{"formula": "Ti3MoNi4", "sg": "R-3m", "xc": "r2SCAN", "density [g cm⁻³]": 7.404, "mean nearest-neighbour distance [angstrom]": 2.429, "lattice parameter a [angstrom]": 4.164, "c lattice constant [angstrom]": 21.25, "average distance from the Ni site to its first coordination shell [angstrom]": 2.685}
{"formula": "SnPtS2Se2", "sg": "Pm", "xc": "MACE-MPA-0+D3(BJ) (machine-learned potential)", "remark": "doubtful: it relaxed to a cell whose proportions differ from the given one's by over 8%", "E_form [eV per atom]": -0.43}
{"formula": "Y2HfO5", "sg": "Cmcm", "case": "(001)-plane biaxial strain: -1.2%", "xc": "PET-OMat-S (machine-learned potential)", "cell volume per atom [Å3/atom]": 15.4}
{"formula": "LuAl2CNO", "sg": "R-3m", "xc": "r2SCAN", "density [g cm⁻³]": 6.339, "mean nearest-neighbour distance [angstrom]": 1.986, "lattice parameter a [angstrom]": 3.307, "c lattice constant [angstrom]": 44.98, "mean distance d_avg of the 6 nearest atoms from the Lu site [angstrom]": 2.335}
{"formula": "Mg2BeCd3Te6", "sg": "P3m1", "case": "(0001)-plane biaxial strain: -0.5%", "xc": "r2SCANh", "theoretical minimum direct band gap [eV]": 2.128}
{"formula": "Ba4SbAsBr2", "sg": "I-4m2", "xc": "r2SCAN", "bulk modulus [GPa]": 26}
{"formula": "AsS2", "sg": "R-3m", "xc": "optB86b-vdW", "E_form [eV per atom]": -0.11}
{"formula": "Ba2ZrNbO6", "sg": "P4/mmm", "xc": "SevenNet-l3i5 (machine-learned potential)", "bulk modulus [GPa]": 153}
{"formula": "Cu2InAlS2Se2", "sg": "P1", "xc": "PBEsol", "hole conductivity effective mass (directional harmonic mean) [m_0]": 0.382}
{"formula": "InGaF6", "sg": "R-3", "xc": "r2SCAN+D3(BJ)", "cell volume per atom [Å3/atom]": 12.5}
{"formula": "Hg4STe3", "sg": "P-43m", "case": "(001)-plane biaxial strain: -1.5%", "xc": "r2SCAN", "cell volume per atom [Å3/atom]": 32.8}
{"formula": "WMn2Ni", "sg": "P4/mmm", "xc": "RPA@PBEsol", "remark": "doubtful: it includes the strain energy of another functional's geometry", "E_form [eV per atom]": 0.07}
{"formula": "fluorite-type PtAl2", "sg": "Fm-3m", "xc": "LAK", "theoretical band gap [eV]": 0.00, "measured": "band gap = 0 eV (a metal, no gap)"}
{"formula": "HfZrTiSe6", "sg": "P312", "xc": "HSE06+D3", "lattice parameter a [angstrom]": 6.382, "c lattice constant [angstrom]": 6.272, "density [g cm⁻³]": 5.941, "mean nearest-neighbour distance [angstrom]": 2.588, "shortest Zr–neighbor distance in the first coordination shell [angstrom]": 2.670, "largest Zr–ligand distance in the first coordination shell [angstrom]": 2.670}
{"formula": "La3CuHfS7", "sg": "P63", "xc": "r2SCAN", "remark": "doubtful: it relaxed to a cell whose proportions differ from the given one's by over 8%", "E_form [eV per atom]": -2.08}
{"formula": "NbSnPtS6", "sg": "R3", "xc": "PBEsol+DMFT", "theoretical band gap [eV]": 0.00}